First-principles data

Within MACE-MPA-0 (machine-learned potential), a sheet of ordered VOCl0.5Br0.5 (biaxial strain ε_∥ = +2.4%) is found to have an energy relative to the unstrained cell of 10.96 meV/atom and a mean in-plane stress, positive in tension of 3.196 N/m.
Within MACE-MPA-0 (machine-learned potential), TaSiC2 in P63mc (uniaxial [1-100] strain of +3%) is found to have an energy relative to the unstrained cell of 6.343 meV/atom and a uniaxial stress, positive in tension of 5.479 GPa.